Calculated properties

crystal & space group & method & result \\
\hline
WNi2Ir & Cmcm, orthorhombic & r2SCAN & energy of formation -0.16 eV per atom \\
MnCl & R-3m, rhombohedral & r²SCANh & calculated least direct gap 2.69 eV; density 3.37 g/cm³ \\
Ge3HS5Cl & P1 & r²SCAN+D4 & calculated band gap of a free layer 3.36 eV \\
SrMnZnAs2 & P-3m1 & HSE06 & calculated band gap 0.87 eV \\